Computed values

* CaCoN in P4_2/mmc, No. 131: r2SCAN+U and PBEsol+U ε_inf 11.4, ionic dielectric constant 5.56, refr. index 3.38, n_max − n_min 0.236, below-gap reflectance 0.295, electronic polarizability 8.55 Å³ per formula unit
* SrScPO in Pmc2_1, No. 26: HSE06 ε_inf 5.18, refr. index 2.27, n_max − n_min 0.246, below-gap reflectance 0.152, electronic polarizability 13.2 Å³ per formula unit
* KNiIO6 in P312: r2SCAN ε_inf 4.36, ionic dielectric constant 3.43, refr. index 2.09, n_max − n_min 0.721, below-gap reflectance 0.124, electronic polarizability 16.3 Å³ per formula unit
* CoP4O11 (cobalt ultraphosphate) in P2_1/c, No. 14: HSE06 ε_inf 2.43, refr. index 1.56, n_max − n_min 0.027, below-gap reflectance 0.048, electronic polarizability 16.2 Å³ per formula unit
* AgAlCr4Se8 in F-43m, No. 216: r2SCAN and HSE06 ε_inf 9.02, ionic dielectric constant 2.18, refr. index 3.00, n_max − n_min 0.000, below-gap reflectance 0.250, electronic polarizability 52.3 Å³ per formula unit
* CaNiO3 in P6_3mc, No. 186: HSE06 ε_inf 5.37, refr. index 2.32, n_max − n_min 0.753, below-gap reflectance 0.158, electronic polarizability 7.95 Å³ per formula unit
* molybdite (molybdic anhydride): HSE06 ε_inf 4.67, refr. index 2.16, n_max − n_min 0.274, below-gap reflectance 0.135, electronic polarizability 6.49 Å³ per formula unit [experimental value: electronic permittivity = 5.31, refractive index = 2.3]
* YScCF2 in P3m1, No. 156: r2SCAN ε_inf 6.43, ionic dielectric constant 20.7, refr. index 2.54, n_max − n_min 0.735, below-gap reflectance 0.189, electronic polarizability 10.2 Å³ per formula unit
* CsAl(NH2)4 in P4/n: HSE06 ε_inf 2.73, refr. index 1.65, n_max − n_min 0.033, below-gap reflectance 0.061, electronic polarizability 12.4 Å³ per formula unit
* α-NaCuPO4: HSE06 ε_inf 2.78, refr. index 1.67, n_max − n_min 0.074, below-gap reflectance 0.063, electronic polarizability 7.40 Å³ per formula unit
* pyrite-type RuS2 in Pa-3: r2SCAN ε_inf 14.4, ionic dielectric constant 3.06, refr. index 3.80, n_max − n_min 0.000, below-gap reflectance 0.340, electronic polarizability 8.72 Å³ per formula unit
* Engel's salt (KMgH9C2O10): r2SCAN (remark: has imaginary modes) ε_inf 2.29, refr. index 1.51, n_max − n_min 0.126, below-gap reflectance 0.042, electronic polarizability 14.9 Å³ per formula unit, ωLO,max 3573 1/cm [experimental value: refractive index = 1.542 (triclinic, at 589 nm, greatest principal value)]
* CaCuCrS3 in P2_1/m, No. 11: HSE06 ε_inf 7.24, refr. index 2.69, n_max − n_min 0.361, below-gap reflectance 0.210, electronic polarizability 17.3 Å³ per formula unit
* orthorhombic lithium titanium oxyphosphate: r2SCAN ε_inf 3.56, ionic dielectric constant 7.92, refr. index 1.89, n_max − n_min 0.156, below-gap reflectance 0.095, electronic polarizability 9.38 Å³ per formula unit
* NiTi(PO4)2 in P2_1/m, No. 11: HSE06 ε_inf 3.41, refr. index 1.85, n_max − n_min 0.050, below-gap reflectance 0.088, electronic polarizability 14.6 Å³ per formula unit
* KF·2H2O in Pmc2_1, No. 26: r2SCAN and r2SCAN+rVV10 ε_inf 1.91, ionic dielectric constant 2.14, refr. index 1.38, n_max − n_min 0.013, below-gap reflectance 0.026, electronic polarizability 4.95 Å³ per formula unit [experimental value: refractive index = 1.352 (at 589 nm)]
* BaNdZn3GaO7 in P6_3mc, No. 186: r2SCAN (remark: has imaginary modes) ε_inf 3.81, refr. index 1.95, n_max − n_min 0.006, below-gap reflectance 0.104, electronic polarizability 21.7 Å³ per formula unit, ωLO,max 692 1/cm
* Li2Ga2GeS6 in Fdd2, No. 43: HSE06 ε_inf 4.49, refr. index 2.12, n_max − n_min 0.068, below-gap reflectance 0.129, electronic polarizability 30.8 Å³ per formula unit
* TlCu2O2 in Imma, No. 74: r2SCAN and HSE06 ε_inf 7.09, ionic dielectric constant 6.26, refr. index 2.66, n_max − n_min 0.345, below-gap reflectance 0.206, electronic polarizability 12.0 Å³ per formula unit
* Ba3Mn2TiO9 in P6_3/mmc, No. 194: r2SCAN+U and HSE06 ε_inf 5.52, ionic dielectric constant 30.9, refr. index 2.35, n_max − n_min 0.170, below-gap reflectance 0.162, electronic polarizability 27.3 Å³ per formula unit
* Ag3NbTe2S2 in Cmm2: r2SCAN and r2SCAN+rVV10 ε_inf 6.12, ionic dielectric constant 0.42, refr. index 2.47, n_max − n_min 0.167, below-gap reflectance 0.180, electronic polarizability 35.0 Å³ per formula unit
* Ge3F8 in P21/c: HSE06 ε_inf 2.66, refr. index 1.63, n_max − n_min 0.061, below-gap reflectance 0.058, electronic polarizability 12.2 Å³ per formula unit
* 2H-copper indium oxide in P6_3/mmc, No. 194: r2SCAN ε_inf 4.99, ionic dielectric constant 3.23, refr. index 2.23, n_max − n_min 0.203, below-gap reflectance 0.145, electronic polarizability 7.45 Å³ per formula unit
* Ba2CaTeO6 in Fm-3m, No. 225: r2SCAN ε_inf 3.68, ionic dielectric constant 13.4, refr. index 1.92, n_max − n_min 0.000, below-gap reflectance 0.099, electronic polarizability 16.8 Å³ per formula unit